Calculated properties

Sc2PTe2 [R-3m], isolated sheet, 1 layer thick / vdW-DF-C09 (remark: doubtful) / work function: 5.58 eV
ScRhAu2(100) [I4/mmm], t_film = 7.8 Å / PBEsol / work function: 4.40 eV